DFT results

According to HSE06 hybrid DFT, MgHf3N (Pm-3m, no. 221) has a DOS near EF (about ±0.2 eV) of 0.429 states/eV per atom. At the r2SCAN meta-GGA level, Nb2Ti3V4 (P-3m1, no. 164) (+2% biaxial strain parallel to (0001), zero out-of-plane strain) shows a DOS near EF (about ±0.2 eV) of 1.187 states/eV per atom, a strain energy of 12.05 meV/atom and a mean biaxial stress (tension positive) of 5.818 GPa. At the DFT-LDA level, Mn5Fe2Co3 (P4/mmm, no. 123) ((100) biaxial strain, ε = +2%) (remark: doubtful: the average over energy may be far from the value at the Fermi level itself, and can even change the other way) shows a DOS near EF (about ±0.2 eV) of 1.007 states/eV per atom. At the SCAN level, Ru3Te2 (R32, no. 155) shows a DOS near EF (about ±0.2 eV) of 1.130 states/eV per atom. At the revTPSS level, MnB4 (Immm, no. 71) shows a DOS near EF (about ±0.2 eV) of 0.128 states/eV per atom, a spin polarization near the Fermi level of -22.29 % and a maximum site-projected spin moment of 0.602 Bohr magnetons. According to r2SCAN meta-GGA, YFe2GeP (I4mm) (-1.2% uniaxial strain along [110]) has a DOS near EF (about ±0.2 eV) of 0.536 states/eV per atom, a strain energy of 1.987 meV/atom and a uniaxial normal stress (compression negative) of -3.436 GPa. At the rSCAN level, SnReS4 (C2/m, no. 12) (external pressure of 6 GPa) shows a DOS near EF (about ±0.2 eV) of 0.538 states/eV per atom and a maximum site-projected spin moment of 0.001 Bohr magnetons. According to TM, BaAuAgGe2 (I-4m2) has a DOS near EF (about ±0.2 eV) of 0.345 states/eV per atom.